Computed values

formula & space group & functional & volume [Å³ per atom] \\
\hline
KTh2Ga2Ge2N2 & R-3m & r2SCAN+rVV10 & 21.7 \\
MgPt4Ga & I4/mmm & DFT (r2SCAN) & 15.1 \\
MnTiO4 & Cmmm & DFT (r2SCAN) & 9.8 \\
CaCu3O4 & Pm-3n & r2SCAN+U+rVV10 & 10.6 \\
TiMoN2 & Pnma & DFT-PBEsol & 9.5 \\
ordered Sr0.5Ca0.5ZnO2 & P2_1/m & DFT (r2SCAN) & 12.9 \\
LaYO3 & C2/m & DFT-PBEsol & 14.5 \\
BaZnH4 & Pnma & DFT (r2SCAN) & 13.9 \\